K₂Mo₃O₁₂Re (Fmmm, #69) | PBEsol | square-wire resistivity ρ (w = 8 nm, T = 300 K) 20.1 uOhm cm
Ni3GaTe2 (P63/mmc) | PBEsol | square-wire resistivity ρ (w = 8 nm, T = 300 K) 26.9 uOhm cm
DyRe₂ (P6₃/mmc, #194) | PBEsol | square-wire resistivity ρ (w = 8 nm, T = 300 K) 53.2 uOhm cm
hafnium nitride (HfN) (P6₃/mmc, #194) | PBEsol | square-wire resistivity ρ (w = 8 nm, T = 300 K) 22.8 uOhm cm
rock-salt zirconium monophosphide, spin-orbit: if heavy | r2SCAN | square-wire resistivity ρ (w = 8 nm, T = 300 K) 33.2 uOhm cm
Zr2Ge (I4/mcm) | PBEsol | square-wire resistivity ρ (w = 8 nm, T = 300 K) 17.1 uOhm cm
LiN₄Zr₃ (I4/mmm, #139) | PBEsol | square-wire resistivity ρ (w = 8 nm, T = 300 K) 31.0 uOhm cm
Al₂CaGe₂Zn₂ (P3̄m1, #164) | PBEsol | square-wire resistivity ρ (w = 8 nm, T = 300 K) 36.3 uOhm cm
CaCu5 (P6/mmm) | PBEsol | square-wire resistivity ρ (w = 8 nm, T = 300 K) 10.3 uOhm cm
P₂SSc₃ (P6₃/mmc, #194) | PBEsol | square-wire resistivity ρ (w = 8 nm, T = 300 K) 25.3 uOhm cm
C₅S₇Sc₁₂ (P3̄1m, #162) | PBEsol | square-wire resistivity ρ (w = 8 nm, T = 300 K) 37.3 uOhm cm
diniobium carbide (Nb₂C) (P3̄m1, #164) | PBEsol | square-wire resistivity ρ (w = 8 nm, T = 300 K) 60.0 uOhm cm
nickel diphosphide (NiP₂) (Pnnm, #58) | PBEsol | square-wire resistivity ρ (w = 8 nm, T = 300 K) 43.1 uOhm cm
CaLa₂S₂Si₂ (R3̄m, #166) | PBEsol | square-wire resistivity ρ (w = 8 nm, T = 300 K) 33.2 uOhm cm
Dy₆Ga₃Sn₇ (P6̄, #174) | PBEsol | square-wire resistivity ρ (w = 8 nm, T = 300 K) 44.3 uOhm cm
WC-type VN (P-6m2) | PBEsol | square-wire resistivity ρ (w = 8 nm, T = 300 K) 67.4 uOhm cm
Ge₂N₁₀Sc₃Ti₄ (P3̄m1, #164) | PBEsol | square-wire resistivity ρ (w = 8 nm, T = 300 K) 32.6 uOhm cm
B₂C₂Tb (P4/mbm, #127) | PBEsol | square-wire resistivity ρ (w = 8 nm, T = 300 K) 31.2 uOhm cm